Ti16Ga7C8Cl (P-6m2, #187) / DFT (PBEsol) / net spin moment: 0.00 Bohr magnetons per atom
PbCu7W8O32 (P1) / r2SCAN+U / average volume per atom: 11.6 Å³ per atom
Rb2MgZn2Si2H10 (P-1, #2) / r2SCAN meta-GGA / shear modulus μ: 5 GPa / elastic modulus (E): 13 GPa
ordered In0.8Al0.2As (C2, #5), (30-1) surface plane / r2SCAN meta-GGA / E_vac − E_VBM: 5.21 eV
Sr4AgScTe2O12 (P-1) / r2SCAN meta-GGA / mass per unit volume: 5.81 g/cm^3 / ΔE vs. competing phases: -8 meV per atom / cohesive energy per atom: 5.02 eV atom⁻¹
Ti4Au2SiC2 (P6_3/mmc, #194), (0001) surface plane / r2SCAN meta-GGA / workfunction: 3.80 eV
chalcopyrite zinc silicon nitride, element: Si / r2SCAN, with a core hole / mean EB(Si 2p3/2) with the core hole included: 99.33 eV / maximum Si 2p3/2 BE difference between sites: 0.00 eV
BaGa2Te2Se2 (Cccm) / r2SCAN+rVV10 / mass per unit volume: 5.09 g/cm^3 / ΔE vs. competing phases: 19 meV per atom / cohesive energy per atom: 3.76 eV atom⁻¹
inverse spinel copper(II) gallate (P4_122, #91), (110) surface plane, slab: large / the study of adsorption in HSE06 (starting from r2SCAN's structures) / HSE06 adsorption energy of NH3: -1.08 eV
CsMoReO7 (Cmc2_1, #36), temperature: 300 / PET-MAD, anharmonic (SCPH), on a structure that the potential relaxed and DFT didn't / lowest static mode wavenumber in the superlattice at 300 K from SCPH using a machine-learned force field: 14 cm^-1 / lowest static phonon frequency among unit-cell-doubling modes at 300 K from SCPH using a machine-learning interatomic potential: 14 cm^-1 / degree of anharmonicity at 300 K with zero-point vibrations included (SCPH, ML potential): 0.23 / MLIP-based SCPH lattice vibrational free energy at 300 K: 28.6 meV per atom / onset temperature of phonon stability (SCPH, ML potential): 0.0 K / degree of anharmonicity σ at 300 K from SCPH with a machine-learning interatomic potential, neglecting zero-point vibrations: 0.25
La3SbTe2 (P-3m1, #164) / r2SCAN+rVV10 / bulk modulus B: 59 GPa
WMnIr2 (P4/mmm, #123) / r2SCAN, from the Fermi surface / mean free-carrier plasma frequency ωpl: 4.86 eV